Calculated properties

With r²SCAN, we obtain for a defect pair of a carbon self-interstitial and magnesium incorporated on the silicon sublattice in 4H-SiC (4H polytype, charge +1, Cs symmetry, local vibrational mode: the 5th highest of 8, mostly of atoms other than the defect's C and Mg, in a phonon gap) (remark: its lab check passed, but had no case like this) a ¹²C→¹³C isotope shift of the harmonic frequency for the defect's C atom of -0.6 cm-1.
With r²SCAN, we obtain for a defect pair of hydrogen at an interstitial site and hydrogen at an interstitial site in alpha-SnO (charge 0, C4v symmetry, local vibrational mode: the highest of 3, mainly a stretch of H-H) a deuterium isotope shift of the vibrational frequency in the harmonic approximation (both defect H atoms replaced by D) of -1189.9 cm-1 and a H/D wavenumber ratio in the harmonic approximation on deuteration of both of the defect's hydrogen atoms of 1.414.
Calculations on a defect pair of lithium at an interstitial site and silver incorporated on the zinc sublattice in wurtzite ZnO (P6₃mc) (charge +1, Cs symmetry, local vibrational mode: the highest of 5) with r²SCAN (remark: its lab check passed, but had no case like this) yield a harmonic isotope shift for ⁷Li → ⁶Li substitution at the defect Li site of 41.3 cm-1.
Calculations on a defect pair of a nitrogen self-interstitial and aluminum incorporated on the gallium sublattice in wurtzite GaN (charge +1, Cs symmetry, local vibrational mode: the 5th highest of 6, in a phonon gap) with r²SCAN (remark: its lab check passed, but had no case like this) yield a Δω_harm (¹⁴N → ¹⁵N at the defect N) of -0.5 cm-1.